Computed values

Mo2SnN in #160
functional: GGA-PBEsol
lowest optical phonon at the zone centre (negative if imaginary): 88.73 cm⁻¹

ordered Cd0.75Hg0.25BiAs in #156
functional: MACE-MPA-0 (machine-learned potential)
shear modulus (Hill average): 6.87 GPa
Young's modulus (Hill average): 18.99 GPa
elastic constant C11: 44.05 GPa
elastic constant C12: 21.85 GPa
elastic constant C13: 22.14 GPa
elastic constant C33: 27.35 GPa